Calculated properties

Task: estimate the r2SCAN result for LaCuAuGa<sub>2</sub> (space group I-4m2).
Answer: density 9.071 g/cm³, mean distance to the nearest neighbour 2.694 Å, lattice constant a 4.412 Å, lattice constant c 10.14 Å and mean distance from the Ga site to its 5 nearest neighbours 2.542 Å

Q: What does HSE06 give for GaAsO3 (space group R3m)?
A: The density is 5.107 g/cm³, the mean distance to the nearest neighbour is 1.819 Å, the lattice constant a is 5.449 Å, the lattice constant c is 7.308 Å and the mean distance from the Ga site to its 6 nearest neighbours is 2.034 Å.

Q: What does r2SCAN give for BaCaHgP2 (space group No. 36)?
A: The density is 5.507 g/cm³, the mean distance to the nearest neighbour is 2.814 Å, the lattice constant a is 4.332 Å, the lattice constant b is 17.44 Å, the lattice constant c is 7.023 Å and the mean distance from the Hg site to its 4 nearest neighbours is 2.691 Å.

Task: estimate the HSE06 result for PbCd<sub>3</sub>Te<sub>4</sub> (space group R3m).
Answer: density 5.745 g/cm³, mean distance to the nearest neighbour 2.876 Å, lattice constant a 4.663 Å, lattice constant c 48.59 Å and mean distance from the Cd site to its 4 nearest neighbours 2.850 Å

Q: What does r2SCAN give for Mn<sub>3</sub>Co<sub>4</sub>Ga (space group I4<sub>1</sub>/amd)?
A: The density is 8.537 g/cm³, the mean distance to the nearest neighbour is 2.446 Å, the lattice constant a is 5.686 Å and the lattice constant c is 11.32 Å.

Task: estimate the r2SCAN result for InNbO4 (space group C2/c).
Answer: density 6.469 g/cm³, mean distance to the nearest neighbour 1.937 Å, lattice constant a 6.980 Å, lattice constant c 4.971 Å, β of the conventional cell 132.8 ° and mean distance from the In site to its 8 nearest neighbours 2.306 Å

As measured, CaSO4 (anhydrite, Cmcm) has a density of 2.95 g/cm³ (given as specific gravity).
Task: estimate the PBEsol result for CaSO<sub>4</sub> (space group I4<sub>1</sub>/a).
Answer: density 3.338 g/cm³, mean distance to the nearest neighbour 1.646 Å, lattice constant a 4.843 Å, lattice constant c 11.55 Å and mean distance from the S site to its 4 nearest neighbours 1.487 Å

Task: estimate the r2SCAN result for MgCu<sub>2</sub>O<sub>3</sub> (space group Cmmm).
Answer: density 5.362 g/cm³, mean distance to the nearest neighbour 1.935 Å, lattice constant a 3.882 Å, lattice constant b 10.89 Å, lattice constant c 2.922 Å and mean distance from the Mg site to its 8 nearest neighbours 2.324 Å

Task: estimate the PBEsol result for Rb<sub>2</sub>NaSmCl<sub>6</sub> (space group Fm-3m).
Answer: density 3.047 g/cm³, mean distance to the nearest neighbour 2.877 Å, lattice constant a 10.67 Å and mean distance from the Rb site to its 12 nearest neighbours 3.772 Å

Task: estimate the r2SCAN result for Pd8Tl (space group I4/mmm).
Answer: density 12.44 g/cm³, mean distance to the nearest neighbour 2.768 Å, lattice constant a 8.444 Å, lattice constant c 3.954 Å and mean distance from the Tl site to its 12 nearest neighbours 2.833 Å

Q: What does r2SCAN give for AlB<sub>2</sub>P<sub>2</sub>Sb (space group P3m1)?
A: The density is 3.824 g/cm³, the mean distance to the nearest neighbour is 2.130 Å, the lattice constant a is 3.604 Å, the lattice constant c is 8.971 Å and the mean distance from the Al site to its 4 nearest neighbours is 2.307 Å.

Q: What does r2SCAN give for FeAlPb (space group I4mm)?
A: The density is 8.433 g/cm³ and the mean distance to the nearest neighbour is 2.675 Å.

Task: estimate the r2SCAN result for Ca<sub>2</sub>CdO<sub>2</sub>I<sub>2</sub> (space group C2/m).
Answer: density 4.711 g/cm³, mean distance to the nearest neighbour 2.463 Å, lattice constant a 12.15 Å, lattice constant b 4.020 Å, lattice constant c 8.250 Å and β of the conventional cell 123.2 °

Task: estimate the r2SCAN result for Cu<sub>3</sub>AsTe<sub>4</sub> (space group Pm).
Answer: density 6.034 g/cm³, mean distance to the nearest neighbour 2.556 Å, lattice constant a 6.970 Å, lattice constant b 4.230 Å, lattice constant c 7.242 Å and β of the conventional cell 90.09 °

Q: What does PBEsol give for AgCu<sub>3</sub>Al<sub>3</sub> (space group I4mm)?
A: The density is 6.598 g/cm³, the mean distance to the nearest neighbour is 2.546 Å and the mean distance from the Al site to its first shell of neighbours is 2.748 Å.

Task: estimate the r2SCAN+rVV10 result for Mo<sub>2</sub>NbSe<sub>2</sub>Te<sub>4</sub> (space group P3m1).
Answer: density 6.957 g/cm³, mean distance to the nearest neighbour 2.684 Å, lattice constant a 3.517 Å, lattice constant c 21.24 Å and mean distance from the Nb site to its 6 nearest neighbours 2.614 Å

Task: estimate the PBEsol result for Mn<sub>2</sub>Hg<sub>2</sub>SeTe<sub>3</sub> (space group P3m1).
Answer: density 6.512 g/cm³, mean distance to the nearest neighbour 2.678 Å, lattice constant a 4.454 Å, lattice constant c 14.44 Å and mean distance from the Mn site to its 4 nearest neighbours 2.699 Å

Task: estimate the r2SCAN result for Al<sub>3</sub>PAs<sub>2</sub> (space group I-4m2).
Answer: density 3.288 g/cm³, mean distance to the nearest neighbour 2.419 Å, lattice constant a 3.965 Å, lattice constant c 16.82 Å and mean distance from the Al site to its 4 nearest neighbours 2.428 Å

Q: What does PBEsol give for Ba<sub>2</sub>LaTaO<sub>6</sub> (space group Pmm2)?
A: The density is 6.476 g/cm³, the mean distance to the nearest neighbour is 2.132 Å, the lattice constant a is 4.048 Å, the lattice constant b is 7.940 Å, the lattice constant c is 5.508 Å and the mean distance from the La site to its 5 nearest neighbours is 2.313 Å.

Task: estimate the PBEsol result for Mo7Ni (space group Im-3m).
Answer: density 10.26 g/cm³, mean distance to the nearest neighbour 2.678 Å, lattice constant a 6.184 Å and mean distance from the Mo site to its 8 nearest neighbours 2.678 Å

Q: What does r2SCAN give for MgPb<sub>4</sub>S<sub>3</sub>Se<sub>2</sub> (space group R3m)?
A: The density is 5.554 g/cm³, the mean distance to the nearest neighbour is 2.708 Å, the lattice constant a is 4.119 Å, the lattice constant c is 67.59 Å and the mean distance from the Pb site to its 4 nearest neighbours is 2.940 Å.

Q: What does r2SCAN give for Mg2Cd5S7 (space group R3m)?
A: The density is 4.023 g/cm³, the mean distance to the nearest neighbour is 2.502 Å, the lattice constant a is 4.114 Å, the lattice constant c is 70.53 Å and the mean distance from the S site to its 4 nearest neighbours is 2.520 Å.

Q: What does PBEsol give for KNaNb<sub>2</sub>Se<sub>6</sub> (space group Pmm2)?
A: The density is 4.636 g/cm³, the mean distance to the nearest neighbour is 2.580 Å, the lattice constant a is 4.819 Å, the lattice constant b is 7.229 Å, the lattice constant c is 7.421 Å and the mean distance from the Se site to its 2 nearest neighbours is 2.598 Å.

Task: estimate the r2SCAN result for Ti<sub>4</sub>PtAl<sub>5</sub> (space group P4/mmm).
Answer: density 5.501 g/cm³, mean distance to the nearest neighbour 2.778 Å, lattice constant a 2.844 Å, lattice constant c 19.46 Å and mean distance from the Pt site to its 12 nearest neighbours 2.717 Å